First-principles data

* AlIn2As2Sb [P3m1], In-site Mg (MgIn) (next to 3 As and 1 Sb), -1.6% biaxial strain in the (0001) plane (indexed on the ordered cell), 25% Mg doping: DFT-HSE06 computed energy gap between occupied and unoccupied states 0.000 eV
* AgSrAs [P63/mmc]: DFT-PBEsol computed energy gap between occupied and unoccupied states 0.000 eV
* ordered Si0.5Ge0.5 [P63mc], neutral vacant Ge site (VGe) (site 1 of 2), periodic cell with 32 atoms: DFT-HSE06 (remark: doubtful: the moment doesn't fit the electron count, so bands are partly filled on this k-mesh) computed energy gap between occupied and unoccupied states 0.000 eV, total spin moment per cell 1 Bohr magnetons, highest spin magnetic moment among all atomic sites 0.173 Bohr magnetons
* VS2O8 [R3]: PBEsol+U computed energy gap between occupied and unoccupied states 0.000 eV
* BeCdSeTe [P3m1], Sb substituting for Se, 11.1% Sb: DFT-r2SCAN computed energy gap between occupied and unoccupied states 0.000 eV
* Cd2HgSeTe2 [P3m1]: PBE+D3 computed energy gap between occupied and unoccupied states 0.000 eV
* ZnO [P63mc], Cu substituting for Zn (site 1 of 2), 25% Cu: DFT-HSE06 computed energy gap between occupied and unoccupied states 0.000 eV, total spin moment per cell 1 Bohr magnetons, highest spin magnetic moment among all atomic sites 0.640 Bohr magnetons
* SnGeSi4N8 [Pm], neutral vacant N site (VN) (site 3 of 8), periodic cell with 28 atoms: DFT-HSE06 computed energy gap between occupied and unoccupied states 0.000 eV
* Ge5Si [R3]: RPBE computed energy gap between occupied and unoccupied states 0.000 eV
* 4H-Ge [P63/mmc], neutral Ge vacancy (site 2 of 2), 32-atom cell: GFN1-xTB (tight binding) computed energy gap between occupied and unoccupied states 0.000 eV
* LiCaP [P31m], neutral P vacancy (next to 3 Ca and 6 Li), 27-atom cell: DFT-HSE06 computed energy gap between occupied and unoccupied states 0.000 eV
* ZnCu2GeTe4 [I-4], Zn-site Au (AuZn), 1 of 5 replaced: DFT-PBEsol computed energy gap between occupied and unoccupied states 0.000 eV